Calculated properties

thorium monophosphide (100) (Fm-3m) grown on copper aluminum oxide (01-12) (R-3m) by r2SCAN+rVV10 (remark: this method failed a lab check: work of separation) → work of interfacial separation 0.98 J/m^2
crystalline Ru3Ta/a-HfSiO4, with 2 interfacial O atoms per nm² by DFT-r2SCAN (remark: a learned potential made the glass) → vacuum work function of the electrode cleaved from the insulator 4.844 eV, unrelaxed interfacial separation energy per unit area 1.738 J/m^2